Calculated properties

* near-interface oxygen vacancy in a-La2O3/a-SiO2, 6.1 Å into the a-La2O3 from interface 1: TASK (remark: one site in one model; includes a wider rearrangement of the stack; the same calculation in HSE06 missed its lab check) trap energy E_T − E_V for the +1/-1 transition, with respect to the a-La2O3 valence band 3.76 eV, trap energy E_T − E_V for the 0/-1 transition, with respect to the a-La2O3 valence band 3.48 eV